DFT results

| Crystal | Space group | Case | Theory | Remark | Highest-frequency Γ mode without LO–TO splitting [cm⁻¹] |
|---|---|---|---|---|---|
| C6H3Cl2NO2 | No. 11 | at 2 gigapascals | rVV10 | without LO-TO splitting | 3160 |
| Bi6Pt4Sr | No. 15 | - | MACE-MPA-0 (machine-learned potential) | without LO-TO splitting | 148 |
| HgKRbSb | No. 164 | - | PET-OMAD-S (machine-learned potential) | without LO-TO splitting | 121 |
| Li4NCl | R-3m | +3% biaxial strain in the (10-10) plane, other dimensions held | DFT-PBEsol | without LO-TO splitting | 582 |
| PdV3 | No. 221 | - | PET-OMat-S (machine-learned potential) | without LO-TO splitting | 268 |
| VFeCoPt | Pmmm | - | DFT-PBEsol | doubtful; without LO-TO splitting | 244 |
| BN2Sc | No. 51 | - | rev-vdW-DF2 | without LO-TO splitting | 1181 |
| Co4NiSi9W | No. 160 | - | MACE-MPA-0 (machine-learned potential) | without LO-TO splitting | 352 |